Computed values

r²SCAN predicts that the (001) surface of MgGa2O4 (P4122) (remark: may be polar) has a surface energy per unit area of 2.2 J/m².